Simulation summary

Crystal  Symmetry  System  Method  Surface energy [J/m²]
BaZnI4 (2 0 -1)  P2_1/c  -  DFT-r2SCAN  0.10
Cs4VSe4 (1 1 0)  P4_2/nmc  -  DFT-r2SCAN  0.10
scandium monoselenide (ScSe)  P6_3/mmc  (20-21) face  DFT-r2SCAN  0.82
chalcopyrite BeSnAs2 (1 1 6)  -  -  DFT-r2SCAN  0.90